DFT results

[r2SCAN+rVV10] Mn2VS4 (P-1, No. 2): formation energy = -1.07 eV per atom